Simulation summary

TiP4 (space group C2/c); r2SCAN; shear modulus 62.9 GPa; Young's modulus 154 GPa; Poisson ratio 0.23; density 3.29 g/cm³; hydrostatic bulk modulus 91.0 GPa; universal anisotropy index 1.4